First-principles data

Q: What does AM05 give for the Ag-Au compound AgAu (P4/nmm, no. 129)?
A: The V/N is 16.7 Å^3/atom.

Q: What does HSE06 give for the Ca-Y-Pt compound CaYPt2 (P4/mmm, no. 123) (remark: without LO-TO splitting)?
A: The maximum zone-center phonon frequency (no LO-TO splitting) is 229 cm^-1.

Task: estimate the PET-OMAD-S (machine-learned potential) result for the Ba-Ca-Cd compound BaCa4Cd (P4/mmm, no. 123).
Answer: frequency of the lowest Γ-point optical mode (negative values denote imaginary frequencies) 36.24 cm^-1

Q: What does PBEsol give for NaMoTl2F6 (Fm-3m)?
A: The frequency of the lowest Γ-point optical mode (negative values denote imaginary frequencies) is -36.16 cm^-1.